| Formula | Space group | System | Method | Remark | Result |
|---|---|---|---|---|---|
| AcIn₃Al₈Sb₁₂ | P1, triclinic | - | HSEsol | - | calculated band gap 0.96 eV |
| Li₂HfWO₆ | R3, rhombohedral | - | HSE | - | magnetic moment 0.00 μB/atom |
| MgTi₃₅ | P-6m2, hexagonal | non-spin-polarized | r²SCAN | - | formation energy 0.03 eV/atom |
| RaV₄O₁₀ | P-1, triclinic | - | r²SCAN+U | the magnetic order is undecided | magnetic moment 0.13 μB/atom |
| Ca₇Ga₃N₂ | Cmmm, orthorhombic | - | r²SCAN | - | formation energy -0.70 eV/atom |
| hexagonal YGaO₃ | P6₃cm, hexagonal | - | r²SCAN | - | flatness of the equilibrium shape 1; mean surface energy of the equilibrium shape 1.12 J/m² |
| Mg₃InN | Pm-3m, cubic | - | r²SCAN | - | energy of the cheapest swap of two unlike atoms 2.19 eV |
| Li₁₀SiP₂S₁₂ | P1, triclinic | - | r²SCAN | - | electron effective mass 0.81 m_e |
| Mn₃WO₆ | R3, rhombohedral | - | HSE | - | calculated least direct gap 2.94 eV |
| wurtzite gallium nitride | - | point defect Alᵢ | a hydrogen-like model (on r²SCAN's band mass) | a hydrogen-like estimate | defect's donor level by DD-RSH-CAM, below the conduction-band bottom 0.03 eV |
| Li₆Sr₂Al | C2/m, monoclinic | - | r²SCAN+rVV10 | - | density 1.72 g/cm³; energy above competing phases 19 meV/atom; cohesive energy 1.97 eV/atom; states at Fermi level 0.46 per eV per atom |
| LaZnGa₃ | I4mm, tetragonal | - | r²SCAN | - | bulk modulus 77 GPa |
| Hg₃ZnTe₄ | I-42m, tetragonal | - | r²SCAN+rVV10 | - | elongation of the equilibrium shape 1; flatness of the equilibrium shape 1.194; share of the equilibrium shape on its main form of face 50 %; mean surface energy of the equilibrium shape 0.30 J/m²; formation energy of a 5 nm particle -0.171 eV per atom; sphericity of the equilibrium shape 0.91 |
| (110)-oriented Sr₂La₂O₅ surface | Cmce, orthorhombic | - | r²SCAN | with the H2O split | adsorption energy of H2O -2.39 eV |
| Au(TeO₃)Cl | P-1, triclinic | - | r²SCAN+rVV10 | - | density 6.23 g/cm³; energy above competing phases 77 meV/atom; cohesive energy 3.40 eV/atom |
| Sc3SiTe2 | I4/mmm | - | r²SCAN | - | mean surface energy of the equilibrium shape 0.34 J/m²; share of the equilibrium shape on its main form of face 55 %; flatness of the equilibrium shape 2.42; elongation of the equilibrium shape 1; sphericity of the equilibrium shape 0.73; formation energy of a 5 nm particle -1.058 eV per atom |
| YAg3P2S8 | C2/c | - | the study of doping limits (r²SCAN+rVV10, against HSE06's band edges) | - | n-type doping limit below the conduction-band bottom 1.40 eV; p-type doping limit above the valence-band top 0.20 eV |
| (010)-oriented In₂Ga₃P₃S₃ surface | Pmm2, orthorhombic | - | the study of adsorption in HSE06 (starting from r²SCAN's structures) | - | adsorption energy of CO by HSE06 -0.36 eV |
| Y4PtS2 | Cmcm | - | r²SCAN | the magnetic order is undecided | magnetic moment 0.06 μB/atom |
| Ag₄Zn₇In₄GeTe₁₆ | I-4, tetragonal | - | HSEsol | - | density 5.82 g/cm³; energy above competing phases 40 meV/atom |
| Ag₂ZnSiTeS₃ | Cm, monoclinic | - | evGW0 from r²SCAN | - | least direct gap by evGW0 2.08 eV |
| Ag2W2O7 | P-1 | (010) surface | r²SCAN | - | ionization potential 7.67 eV |
| Rb4BiIn(IO3)10 | C2 | no spin | r²SCANh | - | formation energy -0.71 eV/atom |
| Ti₄VGe₃ | P-31m, trigonal | - | r²SCAN | - | density 6.15 g/cm³; energy above competing phases 0 meV/atom; cohesive energy 5.10 eV/atom; states at Fermi level 0.56 per eV per atom |